Calculated properties

crystal, symmetry, functional, result
Mg5CdO6, "C2/m, #12", DFT (r2SCAN), Mg RMS displacement per axis at 0 K 0.049 angstrom; Cd RMS displacement per axis at 0 K 0.033 angstrom; O RMS displacement per axis at 0 K 0.053 angstrom
Mg5Pt10Si16, "F-43m, #216", DFT (r2SCAN), Mg RMS displacement per axis at 0 K 0.060 angstrom; Pt RMS displacement per axis at 0 K 0.030 angstrom; Si RMS displacement per axis at 0 K 0.047 angstrom
AgInS2, "Pna2_1, #33", DFT (r2SCAN), Ag RMS displacement per axis at 0 K 0.057 angstrom; In RMS displacement per axis at 0 K 0.043 angstrom; S RMS displacement per axis at 0 K 0.055 angstrom
La2ZnSe4, "Fd-3m, #227", r²SCAN+rVV10, La RMS displacement per axis at 0 K 0.040 angstrom; Zn RMS displacement per axis at 0 K 0.051 angstrom; Se RMS displacement per axis at 0 K 0.047 angstrom
PbFe2(AsO4)2(OH)2, C2/m, r²SCAN+U, Pb RMS displacement per axis at 0 K 0.039 angstrom; Fe RMS displacement per axis at 0 K 0.042 angstrom; H RMS displacement per axis at 0 K 0.134 angstrom; As RMS displacement per axis at 0 K 0.035 angstrom; O RMS displacement per axis at 0 K 0.060 angstrom
Cu3GeO2(PO4)2, "P2_1/m, #11", DFT (r2SCAN), Cu RMS displacement per axis at 0 K 0.044 angstrom; Ge RMS displacement per axis at 0 K 0.035 angstrom; P RMS displacement per axis at 0 K 0.039 angstrom; O RMS displacement per axis at 0 K 0.059 angstrom
BaCo2(PO4)2, R-3, r²SCAN+U, Ba RMS displacement per axis at 0 K 0.040 angstrom; Co RMS displacement per axis at 0 K 0.041 angstrom; P RMS displacement per axis at 0 K 0.039 angstrom; O RMS displacement per axis at 0 K 0.056 angstrom
Ta7Co6, R-3m, DFT (r2SCAN), Ta RMS displacement per axis at 0 K 0.029 angstrom; Co RMS displacement per axis at 0 K 0.039 angstrom
Hf2ZrNi4As4, "Pm, #6", DFT (r2SCAN), Hf RMS displacement per axis at 0 K 0.030 angstrom; Zr RMS displacement per axis at 0 K 0.034 angstrom; Ni RMS displacement per axis at 0 K 0.043 angstrom; As RMS displacement per axis at 0 K 0.037 angstrom
Fe5Ga, "Cmmm, #65", DFT (r2SCAN), Fe RMS displacement per axis at 0 K 0.040 angstrom; Ga RMS displacement per axis at 0 K 0.040 angstrom
NdPdBi, "F-43m, #216", r²SCAN+rVV10, Nd RMS displacement per axis at 0 K 0.034 angstrom; Pd RMS displacement per axis at 0 K 0.040 angstrom; Bi RMS displacement per axis at 0 K 0.031 angstrom
Ga2V2O7, "C2/c, #15", r²SCAN+U, Ga RMS displacement per axis at 0 K 0.039 angstrom; V RMS displacement per axis at 0 K 0.040 angstrom; O RMS displacement per axis at 0 K 0.060 angstrom